Calculated properties

Q: What does r2SCAN+rVV10 give for Rb2TeSe2 [Cmc21]?
A: The number of electrons in occupied 4p states per Rb atom is 6.0, the occupied Rb 4p band center relative to the valence band maximum is -10.97 eV, the number of electrons in occupied 5s states per Te atom is 1.8, the occupied Te 5s band center relative to the valence band maximum is -11.10 eV, the number of electrons in occupied 5p states per Te atom is 4.0 and the occupied Te 5p band center relative to the valence band maximum is -2.91 eV.

Q: What does r2SCAN+rVV10 give for MgGeS3 [P21/c]?
A: The number of electrons in occupied 4s states per Ge atom is 1.2, the occupied Ge 4s band center relative to the valence band maximum is -9.85 eV, the number of electrons in occupied 4p states per Ge atom is 2.2, the number of electrons in occupied 3p states per S atom is 4.8 and the occupied S 3p band center relative to the valence band maximum is -2.05 eV.

Q: What does r2SCAN+U give for Fe3Cr2Ti(PO4)6 [P1]?
A: The number of electrons in occupied 3p states per P atom is 1.0, the occupied P 3p band center relative to the valence band maximum is -7.61 eV, the number of electrons in occupied 2p states per O atom is 5.1 and the occupied O 2p band center relative to the valence band maximum is -5.38 eV.

Task: estimate the r2SCAN result for Bi4V2O11 [P21/c].
Answer: number of electrons in occupied 6s states per Bi atom 1.8, occupied Bi 6s band center relative to the valence band maximum -7.84 eV, number of electrons in occupied 6p states per Bi atom 1.3, occupied Bi 6p band center relative to the valence band maximum -3.34 eV, number of electrons in occupied 3d states per V atom 2.9 and occupied V 3d band center relative to the valence band maximum -3.52 eV

Task: estimate the r2SCAN+U result for TlBa2Cu2CmO7 [Pmm2].
Answer: number of electrons in occupied 6s states per Tl atom 0.9, occupied Tl 6s band center relative to the valence band maximum -5.74 eV, number of electrons in occupied 6p states per Tl atom 0.8, occupied Tl 6p band center relative to the valence band maximum -2.92 eV, number of electrons in occupied 5p states per Ba atom 5.9 and occupied Ba 5p band center relative to the valence band maximum -11.31 eV

Q: What does r2SCAN give for YCuGa [P63/mmc]?
A: The number of electrons in occupied 4p states per Ga atom is 2.7 and the Ga 4p-band center vs. E_F (occupied states) is -2.03 eV.

Q: What does r2SCAN give for Ca3BCNBr2 [Pnma]?
A: The number of electrons in occupied 4p states per Br atom is 5.7 and the occupied Br 4p band center relative to the valence band maximum is -3.92 eV.

Task: estimate the r2SCAN+U result for Sr3Ti2TaO9 [P-3m1].
Answer: number of electrons in occupied 3d states per Ti atom 2.1, Ti 3d-band center vs. E_F (occupied states) -5.44 eV, number of electrons in occupied 5d states per Ta atom 2.5, Ta 5d-band center vs. E_F (occupied states) -6.98 eV, number of electrons in occupied 2p states per O atom 5.1 and O 2p-band center vs. E_F (occupied states) -5.50 eV

Task: estimate the r2SCAN result for Ca4Ag3Ga [P4/mmm].
Answer: number of electrons in occupied 4d states per Ag atom 9.9, Ag 4d-band center vs. E_F (occupied states) -4.97 eV, number of electrons in occupied 4s states per Ga atom 1.7, Ga 4s-band center vs. E_F (occupied states) -5.78 eV, number of electrons in occupied 4p states per Ga atom 3.0 and Ga 4p-band center vs. E_F (occupied states) -1.32 eV

Task: estimate the r2SCAN result for Hf2CuAl3 [Cm].
Answer: number of electrons in occupied 5d states per Hf atom 3.2, Hf 5d-band center vs. E_F (occupied states) -2.23 eV, number of electrons in occupied 3d states per Cu atom 9.7, Cu 3d-band center vs. E_F (occupied states) -3.65 eV, number of electrons in occupied 3p states per Al atom 2.4 and Al 3p-band center vs. E_F (occupied states) -3.30 eV

Task: estimate the r2SCAN result for Ba5In5O12 [P-1].
Answer: number of electrons in occupied 2p states per O atom 5.1 and O 2p-band center vs. E_F (occupied states) -3.75 eV

Q: What does r2SCAN+U give for Y2MnGe4O12 [Cmme]?
A: The number of electrons in occupied 4d states per Y atom is 1.1, the occupied Y 4d band center relative to the valence band maximum is -4.40 eV, the number of electrons in occupied 3d states per Mn atom is 5.1, the occupied Mn 3d band center relative to the valence band maximum is -2.50 eV, the number of electrons in occupied 4s states per Ge atom is 0.5 and the occupied Ge 4s band center relative to the valence band maximum is -8.75 eV.

Q: What does r2SCAN+rVV10 give for C3H9N3O3 [P-1]?
A: The number of electrons in occupied 2p states per C atom is 2.8, the occupied C 2p band center relative to the valence band maximum is -4.31 eV, the number of electrons in occupied 1s states per H atom is 0.6, the occupied H 1s band center relative to the valence band maximum is -5.63 eV, the number of electrons in occupied 2p states per O atom is 4.5 and the occupied O 2p band center relative to the valence band maximum is -2.84 eV.

Q: What does r2SCAN+rVV10 give for C14H11EuN2O11 [P-1]?
A: The number of electrons in occupied 4f states per Eu atom is 6.2, the occupied Eu 4f band center relative to the valence band maximum is -0.81 eV, the number of electrons in occupied 2p states per C atom is 2.4, the occupied C 2p band center relative to the valence band maximum is -5.10 eV, the number of electrons in occupied 2p states per O atom is 4.7 and the occupied O 2p band center relative to the valence band maximum is -3.21 eV.

Q: What does r2SCAN+rVV10 give for YInPo2 [R-3m]?
A: The number of electrons in occupied 4d states per Y atom is 1.8, the Y 4d-band center vs. E_F (occupied states) is -3.37 eV, the number of electrons in occupied 5s states per In atom is 1.9, the In 5s-band center vs. E_F (occupied states) is -4.67 eV, the number of electrons in occupied 5p states per In atom is 1.1 and the In 5p-band center vs. E_F (occupied states) is -5.10 eV.

Task: estimate the r2SCAN+U result for KNpO3 [Pnma].
Answer: number of electrons in occupied 3p states per K atom 6.0, occupied K 3p band center relative to the valence band maximum -12.91 eV, number of electrons in occupied 6d states per Np atom 1.6, occupied Np 6d band center relative to the valence band maximum -3.85 eV, number of electrons in occupied 5f states per Np atom 3.6 and occupied Np 5f band center relative to the valence band maximum -1.64 eV